Simulation summary

transition-state theory on r²SCAN+rVV10 gives the reaction AsH3 → AsH2* + H* on bare Ge(100) slab with buckled Ge–Ge dimers in p(2×2) periodicity (cell footprint 1.28 nm², gas pressure set to 10 Pa) (remark: this method missed its lab check on sticking probabilities; a by-product's leaving isn't counted; a lower path may exist; the product can fall back, so it assumes a further step that takes 1 s) a lg(r_net / s⁻¹) per site, competing pathways excluded, T = 150 °C of 4.5, a lg(r_net / s⁻¹) per site, competing pathways excluded, T = 250 °C of 3.1, a lg(r_net / s⁻¹) per site, competing pathways excluded, T = 350 °C of 0.9 and a lg(r_net / s⁻¹) per site, competing pathways excluded, T = 450 °C of -0.8.
transition-state theory on r²SCAN+rVV10 gives the reaction [C6H6N]* + HfCl4 → Cl* + [C6H6N]HfCl3 at a full inhibitor layer of aniline (bound by aniline → C6H6N* + ½ H2; 4.5 per nm²) on pristine (100) surface of TiN (cell footprint 1.78 nm², gas pressure set to 10 Pa) (remark: not checked against measurements; from a constrained structure, not a true saddle; in the adsorbed product the ligand only bridges to the surface; other bonds change too; the constraint may raise the top; with estimated vibrations) a lg(r_net / s⁻¹) per site, competing pathways excluded, T = 150 °C of -14.1, a lg(r_net / s⁻¹) per site, competing pathways excluded, T = 250 °C of -11.6 and a lg(r_net / s⁻¹) per site, competing pathways excluded, T = 350 °C of -9.9.